non-crystalline Ga-Zn oxide of metal composition Ga:Zn = 1:5, O atom (bonded to 4 Zn; 3.22 Å from the defect) at an O vacancy (charge +2; the missing O was bonded to 5 Zn; nearest metals Zn at 2.3 Å, Zn at 2.3 Å, Zn at 2.4 Å, Zn at 2.6 Å and Zn at 2.7 Å) by r2SCAN (remark: not checked against measurements; a learned potential made the glass; includes a lasting rearrangement of the glass; without the cell's charged background, about 0.2 eV higher per unit of positive charge; with the core hole its sign may differ) => initial-state O 1s core-level binding energy shift relative to the O average in the defect-free film 0.24 eV, ΔE_B(O 1s, initial state) with respect to the same site in the defect-free cell 0.07 eV
polar orthorhombic (Pca21) Hf0.5Zr0.5O2 with Be on 3.12% of the cation sites and compensating vacancies on 1.56% of the O sites, (111) film at +2% biaxial strain, one quasi-random Zr16Hf15BeO63 cell, uniform polarization reversal through the tetragonal structure by HSE06 on r2SCAN+rVV10 geometries (remark: not checked against measurements) => transition-state energy for polarization switching, relative to the initial polar state 33.8 meV per formula unit
gas-phase dissociation Co(vtms)(CO)2(NO)⁻ → Co(vtms)(CO)2 + NO⁻, vtms: vinyltrimethylsilane by ωB97M-V//ωB97X-D3(BJ) (remark: not checked against measurements; spin-contaminated) => dissociation energy D_0 2.05 eV
cubic C [No. 227], Ga_C, charge 0, spin 1/2, about C3v symmetry, nucleus: C with 4 C at 1.52 to 1.56 Å, 4.17 Å from the atom with the most spin, mean of 3 alike by HSE06 => principal ¹³C hyperfine coupling constant of smallest magnitude -0.07 MHz, ¹³C hyperfine principal value A_2 (intermediate in magnitude) 0.13 MHz, ¹³C hyperfine principal value A_zz (largest in magnitude) 7.53 MHz, core-polarization contribution to the ¹³C isotropic hyperfine coupling constant -2.46 MHz
amorphous In-Ga-Zn oxide (In:Ga:Zn = 3:1:1), O atom (bonded to 3 In; 2.91 Å from the defect) at an O vacancy (charge 0; the missing O was bonded to 4 In; nearest metals In at 1.9 Å, In at 2.3 Å, In at 2.6 Å, In at 2.6 Å and In at 2.8 Å) by HSE06 on r2SCAN geometries (remark: such values missed their lab check; a learned potential made the glass; it may ionize in a larger cell) => NQCC C_Q for ¹⁷O 6.48 MHz
baddeleyite (O2Zr), N_O-C_O pair, charge +2, spin 1/2, on the O site with 3 Zr at a mean 2.09 Å and the O site with 3 Zr at a mean 2.09 Å, about C1 symmetry, nucleus: Zr with 6 O at 2.04 to 2.29 Å and 1 C at 2.41 Å, 2.41 Å from the atom with the most spin by PBEsol on HSE06 geometries (remark: not checked against measurements) => e²qQ/h (⁹¹Zr) -31.3 MHz
O vacancy near the interface of SiO2 on the ±c polar faces of 4H-SiC, 5.2 Å into the amorphous SiO2 from interface 1, the Si face, (0001), of 4H-SiC against SiO2, total charge 0, reaction: Si-Si + NH3 → Si-NH2 + H-Si by r2SCAN+rVV10 (remark: one path at one site in one model; an end point may not be fully relaxed; more than one step, with one saddle converged; not checked against measurements) => saddle-point energy relative to the neutral site and NH3 at infinite separation 0.58 eV
Al2O3 layer on the 4H-SiC(0001) surface, Si atom (bonded to 1 H at 1.76 Å and 3 C at 1.83 to 1.87 Å; bonded to the added H; 6.1 Å into the 4H-SiC from the interface at the Si face (0001) of 4H-SiC) at interstitial H (charge +1; 4.6 Å into the 4H-SiC from the interface at the Si face (0001) of 4H-SiC) in a stack by HSE06 ΔSCF (remark: atoms' shifts narrowly missed their lab check; one small model of the interface; the frozen core made Si's shifts 12% too large in test molecules) => defect-induced shift in the Si 2p binding energy of the same atom 1.16 eV
monoclinic HfO2 [P21/c], Sr on Hf's site next to Ti on Hf's site, charge -1, spin 1/2, about C1 symmetry, nucleus: Ti with 6 O at 1.84 to 2.17 Å, part of the defect, 2.85 Å from the atom with the most spin by DD-PBE0 on HSE06 geometries (remark: transition-metal guests' couplings missed their lab check; this charge is never the stable one) => isotropic hyperfine parameter a for ⁴⁷Ti 2.15 MHz, ⁴⁷Ti anisotropic hyperfine coupling b (A∥ = a + 2b) -0.17 MHz
non-crystalline Ga-Zn oxide of metal composition Ga:Zn = 1:2, O atom (bonded to 1 Ga and 3 Zn; 3.54 Å from the defect) at interstitial H (charge +1; as a hydroxyl; nearest metals Zn at 2.3 Å, Zn at 2.4 Å, Ga at 2.5 Å, Zn at 2.8 Å and Zn at 3.0 Å) by LAK on r2SCAN geometries (remark: such values missed their lab check; a learned potential made the glass; the sign means little, as η is near 1) => NQCC C_Q for ¹⁷O -1.98 MHz
amorphous InGaZnO_x (In/Ga/Zn molar ratio 1/1/2), O atom (bonded to 2 In and 2 Zn at 1.97 to 2.29 Å), quenched structure 8, no defects by r2SCAN with semicore states (remark: such values missed their lab check; a learned potential made the glass; the sign means little, as η is near 1) => NQCC C_Q for ¹⁷O 1.51 MHz
non-crystalline In-Ga oxide of metal composition In:Ga = 1:5, O atom (of a hydroxyl; neighbours Ga at 1.83 Å (which has 4 O), Ga at 2.07 Å (5 O); H at 0.983 Å; 0.98 Å from the defect) at interstitial H (charge +1; as a hydroxyl; nearest metals Ga at 2.3 Å, Ga at 2.6 Å, Ga at 2.6 Å, Ga at 2.7 Å and Ga at 2.9 Å), broadening of 1 eV, energy axis shifted so the ZnO peak matches experiment by r2SCAN with half a core hole (remark: such values missed their lab check; a learned potential made the glass) => O K-edge onset energy (σ = 0.25 Mb) 534.09 eV, centroid energy of the O K-edge absorption spectrum between 528 and 548 eV 540.65 eV, X-ray absorption peak energy E_p (O K edge, 1st of 2 peaks) 540.4 eV, hν at the 2nd of 2 O K-edge absorption maxima 541.9 eV
amorphous InGaZnO_x (In/Ga/Zn molar ratio 1/2/1), O atom (bonded to 2 Ga and 1 Zn; to 2 Ga and 2 Zn without the defect; 2.82 Å from the defect) at an O vacancy holding one H (charge -1; as H on metal; the missing O was bonded to 1 In, 1 Ga and 1 Zn; nearest metals Ga at 1.6 Å, Zn at 1.7 Å, In at 2.5 Å, Zn at 3.2 Å and Ga at 3.2 Å) by HSE06 on r2SCAN geometries (remark: such values missed their lab check; a learned potential made the glass; metals trap two of the electrons, and in HSE06 such forms are almost never as stable as charge +1) => NQCC C_Q for ¹⁷O 4.76 MHz
β-Si3N4(10-10) surface terminated with 4.5 NH2 and 4.5 NH per nm², band of the symmetric N-H stretch of NH2 bonded to Si (2 modes per cell) at the reacting site after the step N-H* + HfCl4 → N-HfCl3* + HCl, 1.3 nm² surface cell by r2SCAN+rVV10 (remark: such values missed their lab check in r2SCAN+rVV10; the product may have lower forms) => lowest harmonic frequency in the band 3511 cm^-1, harmonic wavenumber of the highest mode in the band 3517 cm^-1
low-quartz SiO2(0001), bare, siloxane-terminated, Cl atom (bonded to Si of the surface) of the adsorbed product of the step HfCl4 → HfCl3* + Cl*, areal coverage of 0.70 per square nanometer by r2SCAN ΔSCF on r2SCAN+rVV10 geometries (remark: not checked against measurements; the product may have lower forms) => Cl 2p3/2 binding energy shift relative to Cl bonded to Hf in gas-phase HfCl4 -0.50 eV, initial-state component of the Cl 2p3/2 binding energy shift with respect to Cl bound to Hf in gaseous HfCl4 0.09 eV, Cl 2p3/2 core-level shift minus its initial-state part, relative to Cl bonded to Hf in gas-phase HfCl4 -0.59 eV
gaseous PhOMe, name: anisole by G0W0@ωB97X-D3(BJ)//ωB97X-D3(BJ) (remark: not checked against measurements) => binding energy of occupied level 14 counted down from the HOMO, degenerate levels counted once 22.5 eV, binding energy of occupied level 15 counted down from the HOMO, degenerate levels counted once 23.7 eV, binding energy of occupied level 16 counted down from the HOMO, degenerate levels counted once 26.3 eV, binding energy of occupied level 17 counted down from the HOMO, degenerate levels counted once 32.5 eV
cubic CaF2 [No. 225], F_i-Na_Ca pair, charge 0, atom: F with 3 Ca at 2.30 to 2.32 Å, 1 Na at 2.50 Å and 1 F at 2.89 Å, 2.5 Å from the defect by r2SCAN => net Bader charge on F in the ground state -0.84 e, change in F Bader charge relative to the perfect crystal 0.01 e
reaction N2* → 2 N* on Al/Cu-terminated θ-CuAl2(101) by harmonic transition-state theory on RPBE//rev-vdW-DF2 => decadic logarithm of the forward rate coefficient in s⁻¹ at 200 °C -5.0, decadic logarithm of the forward rate coefficient in s⁻¹ at 300 °C -2.6, decadic logarithm of the forward rate coefficient in s⁻¹ at 400 °C -0.9, base-10 logarithm of the reactive sticking coefficient at 300 °C -16.0
bare TiO2 anatase (101) surface, C atom (in C6H14N; bonded to H, N and 2 C; C-N 1.48 Å, C-C 1.53 Å) of the adsorbed product of the step SiH3* → SiH2* + H* (earlier: SiH3(NiPr2) dissociates at its bond to NiPr2), areal coverage of 0.86 per square nanometer by HSE06 ΔSCF on r2SCAN+rVV10 geometries (remark: its lab check passed, but had no case like this; the product may have lower forms) => binding energy E_b of the carbon 1s level with respect to the vacuum level of the surface without adsorbates (calibrated to one measured line) 290.43 eV
RuF5 adsorbed on Ru/Si-terminated CsCl-type RuSi(110) precovered with 7.2 CH3 per nm², supercell area of 0.97 nm² by rev-vdW-DF2 (remark: this method missed its lab check on clean surfaces; the surface itself rearranges; the layer rearranges into a higher form than its reference, and a lower one may exist) => energy of adsorption (negative = exothermic) -2.85 eV
added nitrogen atom in amorphous Ti37Al27C36, avg. across cells by r2SCAN (remark: not checked against measurements; the glass itself settled at a site, which makes this unsure; a cell of the glass isn't fully settled; a most stable site has a host atom moved to another place, and a lower one may have been missed; a learned potential made the glass) => ΔE_ZPE for the solution energy at the most stable site from N2(g) 0.01 eV
protonolysis reaction Hf(CH3O)4(g) + N2H4(g) → Hf(NH2NH)(CH3O)3(g) + CH3OH(g) by transition-state theory with Eckart tunneling on ωB97M-V//ωB97X-D3(BJ) (remark: this method missed its lab check on rates) => log10 of the high-pressure-limit rate constant (cm³ molecule⁻¹ s⁻¹) at 100 °C -15.5, log10 of the high-pressure-limit rate constant (cm³ molecule⁻¹ s⁻¹) at 200 °C -15.1, log10 of the high-pressure-limit rate constant (cm³ molecule⁻¹ s⁻¹) at 300 °C -14.8, log10 of the high-pressure-limit rate constant (cm³ molecule⁻¹ s⁻¹) at 400 °C -14.6
2H-phase MoTe2 (P63/mmc) with 2.08% S-for-Te substitution (dopant concentration 5.4×10²⁰ cm⁻³), bulk layered compound, periodic impurities in the neutral charge state, lattice vectors from r2SCAN+rVV10 before doping, SOC off by HSE06 on r2SCAN+rVV10 geometries (remark: not checked against measurements) => folding-corrected conduction band slope dE/dk relative to the undoped band's, at the energy one electron per dopant would fill up to 0.98, Bloch spectral weight of the unfolded CB where E_F would lie if each dopant donated one electron 93 %, S-projected weight of the conduction band at the E_F expected for one electron per dopant 0.3 %, pre-doping CB weight on the replaced atom at E_F for 1 e⁻ per dopant 0.5 %
decomposition of surface-bound COOH to surface-bound CO2 and hydrogen adatom on Ir(100) by RPBE//rev-vdW-DF2 (remark: not checked against measurements) => reaction energy with each species adsorbed separately 0.50 eV